Simulation summary

According to HSE06 hybrid DFT, Al3Si2 [No. 166] has an electronic density of states near the Fermi level (within about 0.2 eV) of 0.338 states/eV per atom.